| crystal | system | theory | remark | energy relative to F on the surface [eV] |
|---|---|---|---|---|
| interstitial F atom just below the stepped (321) surface of molybdenum | adsorbate density 10.8 F nm⁻² (6/cell), lowest-energy position of the weakest-bound atom for depths from 2.15 to 4.3 Å, remaining adsorbates on the surface | RPBE on rescaled rev-vdW-DF2 geometries | the same calculation in rev-vdW-DF2 missed its lab check on pure metals | 5.25 |